Q: What does HSE06 give for interstitial sulfur in α-quartz silica (in the lowest-energy configuration along its migration path) (remark: a rival form or path lies close; not checked against measurements)?
A: The relaxation volume in charge state 0 is 41.1 Å3.

Q: What does B3LYP-D4/C-PCM with no outer waters give for the aqueous [Ce(NH3)(H2O)8]³⁺ ion (tricapped trigonal prismatic, doublet)?
A: The O-H bond distance (most positive H) is 0.971 Å, the ZPE is 596.5 kJ/mol and the CN(Ce) is 9.

Task: estimate the RPBE ΔSCF on r2SCAN+rVV10 geometries result for a C atom (bonded to 3 H and O) of intact adsorbed MeOH on clean NiAl(110) slab (surface coverage 1.08 nm⁻²) (remark: not checked against measurements).
Answer: core-level C 1s binding-energy shift (relative to C bonded to 3 H and O in gaseous MeOH, after adding the adsorbate-free surface's work function) -1.03 eV

Task: estimate the HSE06 (partly with r2SCAN force constants) + T-matrix and Boltzmann transport result for a substitutional lithium impurity at the gallium site in monoclinic gallium(III) oxide (Ga tetrahedral site, q = -2, defect density 1e20 cm⁻³, without phonon–carrier scattering) (remark: the same calculation in r2SCAN missed its lab check on dopants that give free carriers; the defect's scattering is probably a little low; the change in the bonds probably reaches beyond the atoms calculated).
Answer: average inverse relaxation time for phonon-defect scattering at 1.5 THz 1.4 ns⁻¹, average inverse relaxation time for phonon-defect scattering at 2 THz 4.6 ns⁻¹, average inverse relaxation time for phonon-defect scattering at 3 THz 20 ns⁻¹, average inverse relaxation time for phonon-defect scattering at 4 THz 69 ns⁻¹ and average inverse relaxation time for phonon-defect scattering at 6 THz 110 ns⁻¹

Q: What does RPBE//rev-vdW-DF2 give for Al(C2H5)3Br* → Al(C2H5)2Br* + C2H5* on Al/Sc-terminated Al3Sc(111) (remark: DFT didn't follow the whole path)?
A: The activation energy from the adsorbed reactant is 0.44 eV.

Q: What does PBEsol on r2SCAN geometries give for vacancy-mediated migration of cobalt in cubic ZrN (zirconium nitride) [Fm-3m] (substituting for N, as a complex with a vacant N site) (remark: not checked against measurements)?
A: The solute–vacancy binding energy (positive = attractive) is 0.01 eV.

Q: What does PBEsol (partly with r2SCAN force constants) + T-matrix and Boltzmann transport give for a substitutional zirconium impurity at the germanium site in zinc-blende Ge0.5Si0.5 (ordered approximant, 1e20 defects/cc, charge state 0, Zr in its relaxed off-site position) (remark: the same calculation in r2SCAN missed its lab check; from a small supercell, whose images affect the defect strongly; the real, disordered material conducts heat much less well)?
A: The average inverse relaxation time for phonon-defect scattering at 0.5 THz (mass term only) is 0.00080 ns⁻¹, the average inverse relaxation time for phonon-defect scattering at 1 THz (mass term only) is 0.015 ns⁻¹, the average inverse relaxation time for phonon-defect scattering at 1.5 THz (mass term only) is 0.10 ns⁻¹, the average inverse relaxation time for phonon-defect scattering at 2 THz (mass term only) is 0.70 ns⁻¹, the average inverse relaxation time for phonon-defect scattering at 3 THz (mass term only) is 6.1 ns⁻¹ and the average inverse relaxation time for phonon-defect scattering at 4 THz (mass term only) is 4.6 ns⁻¹.

Q: What does HSE06-D3(BJ)//r2SCAN+rVV10 give for the reaction O-H* + Ru(EtCp)2 → O-Ru(EtCp)* + EtCpH (Ru(EtCp)2 = bis(ethylcyclopentadienyl)ruthenium) on a-InGaZnO4 with a surface OH coverage of 6.9 per nm² (1.16 nm² supercell) (remark: r2SCAN+rVV10 missed its lab check on barriers; one patch of a glass that a learned potential made; the slab has a lower form)?
A: The ΔE‡ relative to the separated reactants is 0.72 eV.

Task: estimate the PBEsol result for interstitial C at the metastable form of the coincidence interface of Al3Sc(111) with N-terminated wurtzite AlN(000-1) (Γ = 1/1.16 atoms/nm², 4:13 interface supercell, twisted by 13.9°, AlN lattice strained 3.2% and 3.2%) (remark: the same calculation in r2SCAN missed its lab check; an idealized interface, with no sites tried inside the AlN; the clean interface may be only metastable; the conductor would break within itself first; the fracture surfaces are metastable).
Answer: Rice-Wang change in cleavage work per impurity atom (negative when embrittling), impurity left on the Al3Sc side of the cleaved interface 0.08 eV

Task: estimate the HSE06 result for the fluorine-hydrogen pair (F_i–H_i) in bixbyite indium(III) oxide [Ia-3] (charge +1, spin 1/2, about C1 symmetry, nucleus: In with 6 O at 2.09 to 2.24 Å, 2.24 Å from the atom with the most spin) (remark: the defect's images may have set the spin's place; the isotropic part lacks core polarization).
Answer: Fermi contact hyperfine parameter a of ¹¹⁵In -287 MHz and anisotropic ¹¹⁵In hyperfine interaction constant b (A∥ = a + 2b) -5.86 MHz

Task: estimate the HSE06 result for tetragonal Pd2BaSb2 [P4/nmm] (at the r2SCAN equilibrium geometry).
Answer: ρ₀λ product along a (constant mean free path approximation) 12.5 ×10⁻¹⁶ Ω m², resistivity–mean free path product for transport along c, constant-λ approximation 76.5 ×10⁻¹⁶ Ω m² and resistivity times electron mean free path (same λ for all states, from the directional mean of the conductivity) 17.4 ×10⁻¹⁶ Ω m²

Task: estimate the RPBE//rev-vdW-DF2 result for the reaction Ir(CH3C(O)CC(CH3)O)(acac)2* → Ir(acac)2* + CH3C(O)CC(CH3)O* on Ir(211) (acac: acetylacetonate) (remark: the barrier may be too low, as DFT didn't follow the whole path).
Answer: activation energy from the adsorbed reactant 0.32 eV